Calculated properties

Calculations on Li3Y2InF12 (space group C2/c) with QSGW with the vertex yield a quasiparticle band gap from QSGW including vertex corrections of 11.69 eV. Calculations on strontium hexafluorosilicate (space group R-3m, No. 166) with QSGW with the vertex yield a quasiparticle band gap from QSGW including vertex corrections of 14.13 eV and a lowest direct QP bandgap (QSGW incl. vertex correction) of 14.13 eV.